Calculated properties

monoclinic C14H8S6 (P2_1/c), at 3 GPa; r2SCAN+D3(BJ) (remark: without LO-TO splitting); highest-frequency Γ mode without LO–TO splitting: 3310 1/cm
tetragonal TiCoIrAg (P4_222); PET-OMat-S (machine-learned potential) (remark: without LO-TO splitting); highest-frequency Γ mode without LO–TO splitting: 344 1/cm
Ba6NiAu (P-31c); HSE06 (remark: without LO-TO splitting); highest-frequency Γ mode without LO–TO splitting: 97 1/cm
rhombohedral Ga2Se2S (R3m); r2SCAN+rVV10 (remark: without LO-TO splitting); highest-frequency Γ mode without LO–TO splitting: 325 1/cm